{"formula": "the gas-phase oxidative addition IrCp + CH3OH → IrH(CH3O)Cp", "xc": "ωB97X-D3(BJ)", "Hirshfeld charge on the Ir in the first reactant [e]": 0.05, "O-H distance (reacting bond in the second reactant) [Å]": 0.96, "O-H Mayer bond order (reacting bond in the second reactant)": 0.98, "Hirshfeld charge on the O in the second reactant [e]": -0.26}
{"formula": "homogeneous gas reaction in which IrH(CO)3 oxidatively adds SiH2Cl2 to afford IrH(SiH2Cl)Cl(CO)3", "xc": "ωB97X-D3(BJ)", "Hirshfeld charge on the Ir in the first reactant [e]": -0.10, "Si-Cl distance (reacting bond in the second reactant) [Å]": 2.04, "Si-Cl Mayer bond order (reacting bond in the second reactant)": 1.18, "Hirshfeld charge on the Si in the second reactant [e]": 0.35}